First-principles data

an extra Y atom in amorphous SiOₓ with x = 1.5, charge +2, mean over cells' lowest sites by r²SCAN (remark: this method missed its lab check; the glass is a bond-switching model; charge or spin leaves the guest in some cells) => nearest-neighbour distance from Y 2.20 Å